compound; space group; method; distance to the next valence band [eV]
antifluorite dilithium polonide; -; r2SCAN+rVV10; 0.00
NiK2Se2; Immm; r2SCAN+rVV10; 0.49
KCsTeF6; P3; r²SCAN; 1.60
TbSmCF2; P3m1; r²SCAN; 0.00
Ag3K3As2; R-3m; r2SCAN+rVV10; 0.00
PbTlAsF6; P3; r2SCAN+rVV10; 0.24
La2ONCl; C2/m; r²SCAN; 0.05
GaInBa2Se5; Cmc2_1; r2SCAN+rVV10; 0.04
Sc2GeAt2; R-3m; r2SCAN+rVV10; 0.00
HgPbK2F8; P2/m; r²SCAN; 0.52
CuCs2Br5; I4mm; r2SCAN+rVV10; 0.18
C28H38Br2Cu2N2P2PtS2; P-1; r2SCAN+rVV10; 0.05
C6H9ClN2O6P2; P-1; r2SCAN+rVV10; 0.12
Sr2O2F2; C2/m; r²SCAN; 0.22
MgCa2O3; P-3m1; r²SCAN; 0.04
Rb2LiGaSb2; Ibam; r2SCAN+rVV10; 0.13
Tl3Mg2F7; I4/mmm; r²SCAN; 0.22
TbSm2Cs3S6; C2/m; r2SCAN+rVV10; 0.00
Sr2OBrCl; C2/m; r2SCAN+rVV10; 0.01
AuCu2PS4; I-42m; r²SCAN; 0.08
C18H10ClN3O3; P-1; r2SCAN+rVV10; 0.22
C13H15NO5S; P-1; r2SCAN+rVV10; 0.05
TlLaBr4; C2/c; r2SCAN+rVV10; 0.00
spinel CdDy2S4; -; r2SCAN+rVV10; 0.00
rubidium tellurate (Rb2TeO4); Ama2; r²SCAN; 0.00
V4Bi3YO16; C222; r²SCAN; 0.05
Rb3PrPm2Te6; C2/m; r2SCAN+rVV10; 0.00
C12H8O4N2; P-1; r2SCAN+rVV10; 0.11
NiSrF6; R-3m; r2SCAN+U; 0.33
Li2CoAgH6; P-3m1; r²SCAN; 0.00
Al2K3H9; P6_3/mmc; r²SCAN; 0.07
GaTlFr2F6; Fm-3m; r²SCAN; 1.37